Calculated properties

| Crystal | Space group | System | Method | Remark | Result |
|---|---|---|---|---|---|
| clean W(110) | - | reaction Mo(cht)(CO)3 → Mo(cht)(CO)2* + CO* (Mo(cht)(CO)3 = tricarbonyl(cycloheptatriene)molybdenum) at a full inhibitor layer of 3-hexyne (bound by hexyne → C6H9* + ½ H2; 3.4 per nm²), slab cell with a surface area of 1.48 nm² | optB88-vdW//r2SCAN+rVV10 | not checked against measurements; an unconfirmed saddle | E$_{TS}$ relative to the separated reactants 1.11 eV; energy barrier with respect to the adsorbed state 1.85 eV; shift of the transition-state energy by the inhibitor, inhibited less uninhibited surface, each at its best site 5.93 eV |
| amorphous C$_{96}$H$_{54}$ (a-C:H, [H] = 36 at.%) | - | one He atom, most stable site in a single supercell, center 2.92 Å from the nearest unperturbed host atom, shortest guest–host distance d(He–H) = 2.92 Å | rev-vdW-DF2 on r2SCAN+rVV10 geometries | not checked against measurements; the glass is a bond-switching model | solution energy E$_{sol}$ (gas-phase reference, negative = bound) -0.07 eV |
| 4H-SiC | - | point defect Cu$_{\mathrm{Si}}$, 4H polytype, charge -2, spin 1/2, on the hexagonal site of Si, about Cs symmetry, nucleus: Si with 4 C at 1.82 to 1.90 Å, 3.08 Å from the atom with the most spin, mean of 4 alike | r2SCAN on HSE06 geometries | - | ∫(ρ↑ − ρ↓) dV over the atom's Voronoi cell 0.001 electrons |
| gaseous MoOCl4 | - | 10 Pa mixed with 100 Pa of N$_{2}$ | ωB97M(2)//PBE0-D3(BJ) | not checked against measurements | log10 f$_{monomer}$ at equilibrium, formula-unit basis, 100 °C 0.0; log10 f$_{monomer}$ at equilibrium, formula-unit basis, 200 °C 0.0; log10 f$_{monomer}$ at equilibrium, formula-unit basis, 300 °C 0.0; log10 f$_{monomer}$ at equilibrium, formula-unit basis, 400 °C 0.0 |
| melt-quenched amorphous InGaZnO$_{4}$ (quench rate 3 K/ps) | - | Ga atom (bonded to 4 O; 3.52 Å from the defect) at interstitial H (charge -1; as H on metal; nearest metals Ga at 1.6 Å, In at 2.1 Å, Zn at 2.6 Å, Zn at 3.2 Å and Zn at 3.3 Å) | HSE06 on r2SCAN geometries | such values missed their lab check; a learned potential made the glass; usually not the lowest form at this charge; includes a lasting rearrangement of the glass | gallium-71 quadrupolar coupling C_Q 18.2 MHz |
| Si–N bond cleavage by aqueous HF$_{2}$⁻ in the silicon nitride cluster model SiF$_{3}$-N(SiH$_{3}$)$_{2}$ | - | 3 extra explicit H2O, [etchant] = 1 M, associative pathway | ωB97M-V/C-PCM//B3LYP-D4 | this method missed its lab check; ωB97M-V's Si-N barriers are far below those from measured etch rates | activation free energy at 25 °C (largest rise from the reactants or any earlier minimum) 32.4 kJ/mol; log10 k (Eyring, per bond, k in s⁻¹, 25 °C, 1 M etchant) 7.1 |
| SrTiO$_{3}$–BaZrO$_{3}$ perovskite superlattice with (110) orientation | - | 3 and 1 cation planes in turn, stress-free, space group Pmc21 | r2SCAN+rVV10 | not checked against measurements | oxygen character of the valence-band-edge states 0.99; Ti character of the CBM 0.87; Zr character of the CBM 0.07 |
| gaseous TeEt2 | - | name: diethyltellurium | binary-encounter-Bethe (BEB) theory on Hartree-Fock orbitals with an ωB97M-V threshold | not checked against measurements | total electron-impact ionization cross section Q$_{ion}$(8 eV) 0.144 Å²; total electron-impact ionization cross section Q$_{ion}$(10 eV) 0.965 Å²; total electron-impact ionization cross section Q$_{ion}$(12 eV) 2.06 Å²; total electron-impact ionization cross section Q$_{ion}$(15 eV) 3.87 Å²; total electron-impact ionization cross section Q$_{ion}$(20 eV) 7.51 Å²; total electron-impact ionization cross section Q$_{ion}$(30 eV) 12.5 Å² |
| scission of chemisorbed SiCl$_{3}$OH into adsorbed SiCl$_{3}$ and adsorbed OH on CsCl-type RuSi(110) with Ru/Si termination | - | - | RPBE//rev-vdW-DF2 | DFT didn't follow the whole path | transition-state energy relative to the gas-phase reactant 1.43 eV |
| gaseous FeH(CO)3 | - | name: tricarbonylhydridoiron | B2GP-PLYP-D3(BJ)//ωB97X-D3(BJ) | not checked against measurements | vertical ionisation energy (VIE) 8.56 eV; adiabatic ionisation energy 8.37 eV; vertical electron affinity EA_v 1.26 eV |
| a free-standing (-111) film of 3 cation layers cut from monoclinic (P21/c) ZrO2 | - | with 4 H2O taken up on each face per 44 Å² cell | r2SCAN+rVV10 | not checked against measurements; some molecules are loosely bound and turn easily; sensitive to the arrangement of H | average cation Bader charge in cation layer 1 (counted from the surface with the higher vacuum level) 2.67 e; average cation Bader charge in cation layer 2 (counted from the surface with the higher vacuum level) 2.67 e; average cation Bader charge in cation layer 3 (counted from the surface with the higher vacuum level) 2.68 e |
| Al(CH3)F adsorbed on Mo(110) | - | - | rev-vdW-DF2 | this method missed its lab check; some starts fell apart, so it may be short-lived | energy of formation from Al(s), CH$_{4}$(g), HF(g) and H$_{2}$(g) -2.08 eV |
| isolated neutral V–Re atom pair | - | collision treated classically, repulsive wall only, lowest state found, as a function of relative translational energy | scalar-relativistic CCSD(T) | not checked against measurements | diffusion cross section at 100 eV 3.82 Å²; diffusion cross section at 300 eV 2.57 Å²; diffusion cross section at 1000 eV 1.51 Å²; diffusion cross section at 3000 eV 0.820 Å² |
| a bilayer of α-In2Se3 (fourfold side up) on α-In2Se3 (fourfold side down) midway between AbBcA BaCcB and AbBcA CbAaC stacking | - | at -2% biaxial strain, sites lettered from the bottom, anions in capitals | DFT-LDA | not checked against measurements; a layer's own planes slip at some shifts, so it may keep its form only by symmetry | ΔE vs. AbBcA BaCcB stacking 21.60 meV per unit cell; interlayer spacing d (between the facing atomic planes) 2.982 angstrom |
| polar orthorhombic (Pca21) ZrO2 with Gd on 6.25% of the cation sites and compensating vacancies on 1.56% of the O sites | - | (111) film at +2% biaxial strain, one quasi-random Zr30Gd2O63 cell | r2SCAN+rVV10 | - | mean Born charge of gadolinium 4.05 e; mean Born charge of zirconium 5.35 e; mean Born charge of oxygen -2.67 e |
| amorphous indium-zinc oxide (1:1 In:Zn) | - | Zn atom (bonded to 4 O; 2.97 Å from the defect) at an O vacancy holding one H (charge -1; as H on metal; the missing O was bonded to 3 In and 1 Zn; nearest metals In at 1.7 Å, In at 2.3 Å, In at 2.5 Å, In at 2.5 Å and Zn at 3.5 Å) | DFT (r2SCAN) | such values missed their lab check; a learned potential made the glass; it may ionize in a larger cell; metals trap two of the electrons, and in HSE06 such forms are almost never as stable as charge +1; the sign means little, as η is near 1 | QCC C_Q for Zn-67 15.5 MHz; quadrupolar asymmetry parameter η$_{Q}$ 1 |
| Pca21 ZrO$_{2}$(001) capacitor with NiO$_{2}$-terminated LaNiO$_{3}$(001) electrodes under short-circuit boundary conditions | - | 8 cation planes thick, cubic perovskite LaNiO3 strained to fit the film, abrupt single-domain model, polarization counted from cubic fluorite | spin-polarized r2SCAN+rVV10 on geometries relaxed without spin | the same calculation in HSE06 missed its lab check; the electrode is strained by up to 5.7%; an electrode reconstructed; carriers spilled into the film in r2SCAN+rVV10, so barriers and fields reflect a pinned band edge, not the interface | electron injection barrier at the electrode from which the polarization points away 4.42 eV; electron barrier height for polarization directed toward the interface 4.10 eV; E$_{F}$ − E$_{V}$ at the interface that the polarisation points away from 0.00 eV; E$_{F}$ − E$_{V}$ at the interface that the polarisation points towards 0.32 eV |
| the gas-phase dissociative electron attachment e⁻ + IrCl(CO)3 → Ir(CO)3⁻ + Cl | - | - | r2SCAN-D4//ωB97X-D3(BJ) | not checked against measurements | thermodynamic threshold (T = 0 K) 1.20 eV |
| bare Ge(100), with buckled dimers (p(2×2)) | - | PCl3 adsorbed, 1.28 nm² cell | transition-state theory on rev-vdW-DF2//r2SCAN+rVV10 | this method missed its lab check on desorption | Arrhenius activation energy E$_{a}$,des for desorption of the intact molecule, T = 250 °C 0.60 eV; base-10 logarithm of the rate constant for desorption of the intact molecule in s⁻¹ at 150 °C 9.5; base-10 logarithm of the rate constant for desorption of the intact molecule in s⁻¹ at 250 °C 10.9; base-10 logarithm of the rate constant for desorption of the intact molecule in s⁻¹ at 350 °C 11.8; base-10 logarithm of the rate constant for desorption of the intact molecule in s⁻¹ at 450 °C 12.4 |
| cubic Y2O3 | Ia-3 | As on O's site | DFT (r2SCAN) | - | nearest-neighbour As–O distance, charge state +5 1.78 angstrom; As displacement from the ideal lattice site, charge state +5 2.23 angstrom; nearest-neighbour As–O distance, charge state +3 1.85 angstrom; As displacement from the ideal lattice site, charge state +3 2.19 angstrom; nearest-neighbour As–O distance, charge state +1 1.92 angstrom; As displacement from the ideal lattice site, charge state +1 1.36 angstrom |
| an isolated pair of neutral Al and Pt atoms | - | lowest electronic state found | scalar-relativistic r2SCAN | - | highest occupied molecular orbital energy at a separation of 0.6 Å -6.35 eV; highest occupied molecular orbital energy at a separation of 0.7 Å -5.84 eV; highest occupied molecular orbital energy at a separation of 0.8 Å -5.66 eV; highest occupied molecular orbital energy at a separation of 0.9 Å -4.99 eV; highest occupied molecular orbital energy at a separation of 1 Å -4.45 eV; highest occupied molecular orbital energy at a separation of 1.1 Å -4.21 eV |
| H_O (one H on an O site) in amorphous In-Ga-Zn oxide with In:Ga:Zn = 4:1:1 | - | Fermi level at the CB minimum, reservoirs ½O$_{2}$ and ½H$_{2}$ | HISS | a learned potential made the glass; not checked against measurements | standard deviation of the formation energy over sites, charge state +1 0.36 eV |
| clean Co(0001) | - | surface Co atom (bonded to 9 Co, and to Hf of the adsorbate; 0.2 Å below the adsorbate-free surface's top heavy atom) beside intact adsorbed HfCl4, 1.19 nm⁻² coverage | r2SCAN ΔSCF on r2SCAN+rVV10 geometries | its lab check passed, but had no case like this; its calibration, in a metal, may not carry over; about the mean of a spin-split line | Co 2p3/2 core-level binding energy relative to E$_{F}$ (calibrated against one experimental peak) 778.50 eV |
| alpha-Al$_{2}$O$_{3}$ | R$\bar{3}$c | point defect N$_{\mathrm{O}}$, charge -1, atom: O with 4 Al at 1.81 to 2.01 Å, 2.6 Å from the defect | DFT (r2SCAN) | - | net Bader charge on O in the ground state -1.68 e; O Bader charge variation ΔQ with respect to the perfect lattice -0.01 e |
| Re | P6$_{3}$/mmc | Cd_Re at the (0001) I2 stacking fault | DFT (r2SCAN) | - | Bader charge on Cd at the site closest to the fault plane 0.11 e; nearest-neighbor distance of Cd on the site nearest the fault plane 2.815 angstrom; QTAIM charge of Cd at a site remote from the fault 0.03 e; shortest interatomic distance to Cd at a site far from the fault 2.786 angstrom; relaxation volume at a bulk-like site far from the fault plane 2.9 Å^3 |
| H-passivated Si$_{0.5}$Ge$_{0.5}$(100)-2×1 (one H on every dimer atom) after an uptake of 0.8 HCl/nm² | - | recoil ejection of SiH2 from the surface, single trajectory, recoil energy 6.202 eV, whole SiH$_{2}$ group kicked along the outward surface normal, 2 Si–Si bonds to the surface, group's Si atom 1.84 Å below the topmost atom, 1.22 nm² cell, 0 K | r2SCAN molecular dynamics | - | force pulling the SiH$_{2}$ fragment back toward the surface at 8.61 fs 2.97 eV/Å; force pulling the SiH$_{2}$ fragment back toward the surface at 18.56 fs 3.61 eV/Å; force pulling the SiH$_{2}$ fragment back toward the surface at 29.89 fs 3.28 eV/Å; force pulling the SiH$_{2}$ fragment back toward the surface at 48.21 fs 1.46 eV/Å; force pulling the SiH$_{2}$ fragment back toward the surface at 79.01 fs 0.18 eV/Å; force pulling the SiH$_{2}$ fragment back toward the surface at 114.21 fs 0.1 eV/Å |
| gas-phase reaction Ba(dmap)2 + H2O → Ba(OH)(dmap) + Hdmap | - | dmap: 1-dimethylamino-2-propoxo | PBE0-D3(BJ) | - | size of the imaginary frequency along the reaction coordinate at the transition state 326 cm⁻¹; interatomic distance between oxygen and hydrogen in the transition state, for the bond that breaks 1.255 angstrom; interatomic distance between barium and oxygen in the transition state, for the bond that breaks 2.650 angstrom; R$_{TS}$(O-H) for bond formation 1.157 angstrom; R$_{TS}$(Ba-O) for bond formation 2.603 angstrom |
| acid ionization [VOF$_{3}$(H$_{2}$O)$_{2}$](aq) ⇌ H⁺(aq) + [VOF$_{3}$(OH)(H$_{2}$O)]⁻(aq) | - | - | LC-ωPBE-D3(BJ)/SMD//B3LYP-D4 with no outer waters and a literature proton hydration energy | the same calculation in ωB97M-V/SMD missed its lab check; the method's mean absolute error on like measurements is 4.1 log units | acid dissociation exponent at 25 °C 2.0 |
| the reaction SiCl2* → SiCl* + Cl* on Cu(111) | - | - | r2SCAN+rVV10//rev-vdW-DF2 | the same calculation in rev-vdW-DF2 missed its lab check | E$_{TS}$ − E$_{IS}$, with the adsorbed reactant as initial state 0.26 eV; transition-state energy relative to the gas-phase reactant -2.11 eV |
| gas-phase reaction Pt(MeCp)Me3 + NH3 → PtMe3(NH2) + MeCpH | - | - | ωB97M-V//PBE0-D3(BJ) | not checked against measurements; the saddle lies below the separated products; the barrier from the reactants' complex may be much higher | Δ‡H (one step, 298 K, from separated reactants) 121.7 kJ/mol; single-step Gibbs energy of the transition state relative to separated reactants at 298 K and 1 bar 171 kJ/mol; single-step Gibbs energy of the transition state relative to separated reactants at 500 K and 1 bar 204 kJ/mol; single-step Gibbs energy of the transition state relative to separated reactants at 700 K and 1 bar 237 kJ/mol |
| gaseous SnF4(PMe3) | - | name: tetrafluoro(trimethylphosphine)tin | ωB97M-V//ωB97X-D3(BJ) | not checked against measurements | vertical ionisation energy (VIE) 10.53 eV; adiabatic ionisation energy 8.97 eV; adiabatic electron affinity (AEA) 1.32 eV; anion VDE 2.75 eV |
| an O vacancy in amorphous In-Ga-Zn oxide (In:Ga:Zn = 1:3:2) | - | mean over samples | HSE06 (relaxed in HSE06) | a learned potential made the glass; not checked against measurements; the RPA puts such levels lower in energy | (+2/0) charge transition level below the conduction band minimum, between the most stable site of each charge state 0.15 eV |